Simulation summary

Mn substituting for Al at the coincidence θ-CuAl2–TaN interface (Al-terminated CuAl2(001), Ta-terminated WC-type TaN(0001)) (one solute atom per 1.08 nm², matched at 3:15 surface cells, rotated by 15°, TaN strained by 0.1% and -3.7%) was studied in r2SCAN (remark: this method missed its lab check; an idealized interface, with no sites tried inside the TaN; the fracture surfaces are metastable; the host has moments that may be an artifact; the conductor would break within itself first), where its Rice-Wang change in cleavage work per impurity atom (negative when embrittling), impurity left on the CuAl2 side of the cleaved interface equals -0.69 eV and its change in Griffith work of interfacial separation due to the solute, per unit area, solute on the CuAl2 free surface after cleavage equals -0.10 J/m2. a FeAl(211) slab [#221] (16.2 Å slab, relaxed in the 1×1 cell, a cut that shares one atomic plane's atoms between the two sides, with Al outermost on one side and Fe on the other, on the side cut with Fe outermost, for the Al atom 0.56 Å below the outermost atom) was studied in r2SCAN (remark: a lower, probably false magnetic state was set aside), where its vertical shift from the bulk lattice site (positive towards the vacuum) equals 0.14 Å, its displacement parallel to the surface from the ideal bulk site equals 0.13 Å, its QTAIM atomic charge equals 1.50 e and its minimum Al-Fe distance equals 2.444 Å. Within ωB97M(2) with measured sublimation enthalpies and rev-vdW-DF2's formation energy of the solid, the reaction Mo((CH3)3CN)2(N(CH3)2)2(g) + 2 SiH4(g) → MoSi2(s) + 2 (CH3)3CNH2(g) + 2 CH3NCH2(g) + 3 H2(g) (remark: the same calculation in ωB97M-V missed its lab check) is found to have an enthalpy change of the reaction at 298 K of -1.53 eV. the surface reaction SiH2I2_ad → SiHI2_ad + H_ad on Si-terminated CoSi2(111) in the presence of 6.3 coadsorbed I per nm² (1.12 nm² cell) was studied in r2SCAN+rVV10//rev-vdW-DF2 (remark: not checked against measurements; the layer rearranges into a lower form than its reference; the layer has a lower arrangement that the search missed), where its reaction energy with each species adsorbed separately equals -0.13 eV. Within r2SCAN+rVV10, the band of the Hf-N stretch of N bonded to two C and Hf (one mode per cell) at the reacting site after the step (O)2Hf(NEtMe)2* + H2O → (O)2Hf(NEtMe)(OH)* + HNEtMe (earlier: Hf(NEtMe)4 binds at O-H and loses NEtMe as HNEtMe, then the grafted group loses NEtMe as HNEtMe to another O-H) on a-SiO2 with 4.1 surface OH sites per nm² (1.5 nm² cell) (remark: one small patch, and a learned potential made the glass; the product may have lower forms; less sure, as it couples to atoms that were held) is found to have a share of the assigned vibration in the band of 30 %. Ge replacing Al in NbAl3 [#139] (the lowest of the inequivalent sites, rich limits set by the pure elements or spontaneous vacancies, ignoring other compounds) was studied in RPBE on r2SCAN geometries (remark: not checked against measurements), where its solution energy of Ge under Nb-rich conditions, relative to bulk Ge equals -0.07 eV and its solution energy of Ge under Al-rich conditions, relative to bulk Ge equals 0.49 eV. Within PBEsol on HSE06 geometries, interstitial Fe in zinc-blende GaAs [F-43m] (charge +1, spin 3/2, about C3v symmetry, nucleus: Ga with 4 As at 2.39 to 2.50 Å and 1 Fe at 2.62 Å, 2.62 Å from the atom with the most spin) is found to have a Voronoi spin population of the atom of 0.005 electrons. An In atom (bonded to 6 O; 3.94 Å from the defect) at an O vacancy (charge +2; the missing O was bonded to 1 In and 4 Zn; nearest metals Zn at 2.0 Å, Zn at 2.1 Å, Zn at 2.3 Å, In at 2.4 Å and Zn at 3.0 Å) in In-Zn-O in the amorphous phase (In:Zn at. ratio 1:3) was studied in r2SCAN (remark: such values missed their lab check, which had only other elements; a learned potential made the glass; includes a lasting rearrangement of the glass), where its ¹¹⁵In NMR quadrupolar coupling parameter C_Q equals 99 MHz and its asymmetry parameter η of the electric field gradient tensor equals 0.85. Within r2SCAN+rVV10, a shorted capacitor of polar (Pca21) Hf0.5Zr0.5O2 (111) between Ru(0001) electrodes (6 cation planes thick, ordered alloy, hcp Ru strained to fit the film, abrupt single-domain model, polarization counted from cubic fluorite, with Al in place of the metal of the electrode's first plane at its top interface, polarized away from the top interface, at the interface that the polarization points toward) (remark: not checked against measurements) is found to have a number of contacts per unit area between film Hf and electrode Ru atoms of 13.3 per nm², a shortest distance from a film hafnium atom to an electrode ruthenium atom of 2.96 Å and an average Hf(film)–Ru(electrode) contact distance of 3.26 Å. Within r2SCAN+rVV10//rev-vdW-DF2, dissociation of adsorbed O2 into 2 adsorbed O on Ru(10-15) precovered with 1.2 2,3-dimethylbutadiene per nm² (1.69 nm² cell, dmbd: 2,3-dimethylbutadiene) (remark: the same calculation in rev-vdW-DF2 missed its lab check on clean surfaces' barriers) is found to have a reverse activation energy relative to the separately adsorbed products of 3.99 eV. CH2CH2I* on PF3-precovered Rh(111), 3.0 PF3 nm⁻² (1.01 nm² cell) was studied in RPBE//rev-vdW-DF2 (remark: the same calculation in rev-vdW-DF2 missed its lab check on clean surfaces; an adsorbed state may be short-lived), where its ΔEf (vs. CH4(g), HI(g), H2(g)) equals 2.60 eV. Within RPBE ΔSCF on r2SCAN+rVV10 geometries, a Cl atom (no bond to the surface; accepting 3 H bonds from N) of reacted HCl (split into Cl (with no bond to the surface) and H (on N)) on TiN(111) with a full NH adlayer extending the nitrogen sublattice (coverage 1.08 per nm²) (remark: not checked against measurements; an idealized termination; other products may be lower) is found to have a Cl 2p3/2 binding energy shift relative to Cl bonded to H in gas-phase HCl (work function of the adsorbate-free surface added) of -7.97 eV.